Within v2-sregTM, Sc2MnNi2Sn (P-3m1) is found to have a density of states within about 0.2 eV of the Fermi level of 0.698 states/eV per atom, a spin polarisation near the Fermi level of -13.24 % and a largest spin moment on one atom of 3.642 μB.

Within PBEsol, Mg6SiO8 (Fm-3m) is found to have a formation energy of -2.80 eV/atom.

Within LDA, KNa2Sb (Fm-3m) ((001) plane strained biaxially by +1.6%) is found to have an energy relative to the unstrained cell of 1.438 meV/atom and a mean in-plane stress, positive in tension of 0.618 GPa.

Within HSE06, NiB4 (R-3m) ((0001) plane strained biaxially by +1%) is found to have a volume of 7.3 Å³/atom.

RbScTe2 (R-3m) was studied in PET-OMat-S (machine-learned potential), where its bulk modulus equals 29 GPa.

CaCo2O6 (P-31m) was studied in r2SCAN, where its density of states within about 0.2 eV of the Fermi level equals 0.548 states/eV per atom, its spin polarisation near the Fermi level equals -100 % and its largest spin moment on one atom equals 1.085 μB.

Within HSE06, Ti2Mo2N3 (C2/m) is found to have a theoretical band gap of 0.00 eV.

Within PBEsol, Ga2Al2PAs3 (Fmm2) is found to have a formation energy of -0.40 eV/atom.